InGaZnO₄ (P2/m), substitutional sulfur impurity at the oxygen site (S_{O}), cations ordered, O site, first shell of 2 Ga + 2 Zn with mean distance 2.03 Å, m_tot = 1 μB at q = +1 and 0 μB at q = 0, metastable (not lowest-energy) state at q = 0; DFT-HSE06 (remark: one charge is never the lowest (negative U)); charge-state transition level (0/+1) referenced to the VBM: 0.85 eV; charge-state transition level (0/+1) under the CBM: 2.17 eV
H-covered Ge(001)-2×1, strained by +1.5% in its plane, reaction H* + H* → H2(g) (recombinative desorption) at neighbouring atoms of two dimers in one row (Ge-H and Ge-H), 2.64 nm² supercell; rev-vdW-DF2//r2SCAN+rVV10 (remark: r2SCAN+rVV10 missed its lab check on barriers); reaction barrier: 1.38 eV; reverse barrier from the adsorbed products: 0.08 eV
4H-SiC (P63mc), Sn on C's site, 4H polytype, hexagonal (h) C site, charge +1, 1 unpaired electron, no free-carrier scattering, 1e20 defects/cm³; r2SCAN + T-matrix and Boltzmann transport (remark: this method missed its lab check on dopants that give free carriers; the defect's scattering is probably a little low; leaves out scattering by the defect's spin or reorientation; rough, as its electronic state depends on the k-points); κL (⊥ c, 300 K): 123 W m-1 K-1; c-axis lattice thermal conductivity κL at 300 K: 118 W m-1 K-1
bare RuAl(110), surface Ru atom (bonded to 6 Al and 4 Ru, and to 2 C of the adsorbate; 0.2 Å above the adsorbate-free surface's top heavy atom) beside intact adsorbed tricarbonyl(2,3-dimethylbutadiene)ruthenium, coverage 1.00 per nm²; r2SCAN+rVV10 (remark: at best metastable, as a reacted form is lower); minimum bond distance r_min(Ru–Al): 2.58 Å; longest Ru–Al bond length: 2.74 Å; minimum bond distance r_min(Ru–Ru): 2.92 Å; longest Ru–Ru bond: 3.13 Å; length of the shortest ruthenium–carbon bond to the adsorbate: 2.03 Å; longest Ru–C(ads) bond length: 2.21 Å
CaCdPb (P6̄2m), structure optimized with r2SCAN; LAK; ρ₀λ product along a (constant mean free path approximation): 68.3 ×10⁻¹⁶ Ω m²; (ρ₀λ)_c, constant mean free path: 87.2 ×10⁻¹⁶ Ω m²; resistivity-mean free path product ρλ in the constant-λ approximation (from the orientationally averaged conductivity): 73.6 ×10⁻¹⁶ Ω m²
AlCl₂I(ads) → AlCl₂(ads) + I(ads) on Al₃Sc(111) with mixed Al/Sc termination; harmonic transition-state theory on r2SCAN+rVV10//rev-vdW-DF2 (remark: the same calculation in rev-vdW-DF2 missed its lab check on barriers); log10 of the rate constant of the forward reaction in s⁻¹ at 200 °C: 11.5; log10 of the rate constant of the forward reaction in s⁻¹ at 300 °C: 11.7; log10 of the rate constant of the forward reaction in s⁻¹ at 400 °C: 11.8; log10 of the site-normalized backward rate constant in s⁻¹ at unit coverages, 300 °C: 10.0; log10 of the fraction of gas-phase collisions with the surface that lead to reaction at 300 °C: 0.0
(3-aminopropyl)triethoxysilane adsorbed on α-cristobalite SiO2(101) with 4.9 single silanols per nm², molecular adsorption, coverage 0.61 nm⁻²; r2SCAN+rVV10; deformation energy of the surface: 0.39 eV; adsorbate distortion energy: 0.12 eV; interaction energy of adsorbate and substrate frozen in their adsorbed geometries: -2.11 eV; ΔEc,nl on adsorption (nonlocal dispersion term): -0.52 eV
wurtzite AlN(0001) capacitor with Mo-terminated MoN(0001) electrodes under short-circuit boundary conditions, 8-cation-layer film, MoN electrodes (NiAs structure) strained to the film's lattice, monodomain, sharp interfaces; LDA on r2SCAN+rVV10 geometries (remark: not checked against measurements); out-of-plane electric field Ez inside the film (negative if antiparallel to P): 3.6 MV/cm
W-site Ga in free-standing 2H-WS₂ single layer; r2SCAN+rVV10 (remark: such values missed their lab check); charge-state transition level (−2/−1) referenced to the VBM: 2.09 eV; charge-state transition level (−2/−1) under the CBM: -0.12 eV; vacuum-aligned ε(-1/-2): -3.86 eV
non-crystalline Ga-Zn oxide of metal composition Ga:Zn = 1:5, O atom (bonded to 4 Zn at 1.95 to 2.00 Å), quenched, defect-free, sample ID 2; LAK on r2SCAN geometries (remark: such values missed their lab check; a learned potential made the glass; the sign means little, as η is near 1); C_Q(¹⁷O): 1.65 MHz
ZrCl₄ adsorbed on Si(110)-(1×1)-H with monolayer H termination of the top Si atoms, molecular adsorption, coverage 0.80 nm⁻²; RPBE-D3//r2SCAN+rVV10 (remark: not checked against measurements); electronic adsorption energy ΔE_ads, exothermic negative: -0.40 eV
a single Mo adatom at a close-packed step of W(110); transition-state theory on PBEsol with r2SCAN+rVV10's prefactor (remark: the same calculation in r2SCAN+rVV10 missed its lab check on barriers); terrace site-to-site jump frequency per path at 25 °C: 0.0053 s⁻¹; terrace site-to-site jump frequency per path at 100 °C: 4.5 s⁻¹; terrace site-to-site jump frequency per path at 250 °C: 9700 s⁻¹; terrace site-to-site jump frequency per path at 400 °C: 690000 s⁻¹
(CH3)3CNH adsorbed on Al-terminated Al3Ta(110); rev-vdW-DF2; net adsorbate charge (Bader partitioning of the electron density): -0.92 e; ΔΦ (after minus before adsorption) at one adsorbate per 1.4 nm²: -0.38 eV; highest-frequency harmonic mode of the adsorbate: 3252 cm-1
wurtzite AlN with Hf on 12.5% of the cation sites and compensating vacancies on 4.17% of the cation sites, stress-free, one quasi-random Al40Hf6N48 cell, single domain; r2SCAN+rVV10; clamped-ion piezoelectric stress constant e33: -0.40 C/m2; ionic contribution to the piezoelectric coefficient e33: 2.82 C/m2; elastic constant C33 without internal-strain relaxation: 429 GPa
Cu₂O(100) surface bearing 5.6 bridging OH groups per nm², representing the native oxide of copper, reaction O-H* + Ru(tmm)(CO)3 → O-Ru(CO)3(tmm·H)* (Ru(tmm)(CO)3 = tricarbonyl(trimethylenemethane)ruthenium) at a full inhibitor layer of aniline (bound by aniline + OH* → C6H6N* + H2O; 4.2 per nm²), 10 Pa gas pressure, 1.43 nm² cell; transition-state theory on rev-vdW-DF2//r2SCAN+rVV10 (remark: not checked against measurements; from a constrained structure, not a true saddle; with estimated vibrations); Arrhenius Ea of the reaction from the adsorbed state at 250 °C: 4.25 eV; log10 of the first-order rate constant for reaction of the adsorbed species, in s⁻¹, at 250 °C: -28.0; log10 of the reaction probability per surface collision at 250 °C: -42.5
Ru(0001), with a quarter layer of O in hcp hollows (2×2), surface Ru atom (bonded to 9 Ru, and to Cl of the adsorbate; 1.2 Å below the adsorbate-free surface's top heavy atom) beside reacted Cl2 (split into 2 × Cl (on Ru)), coverage 0.99 per nm²; r2SCAN on r2SCAN+rVV10 geometries (remark: other products may be lower); Bader charge on Ru in the ground state: 0.11 e; Bader charge of Ru with the core hole (hole charge included): -0.18 e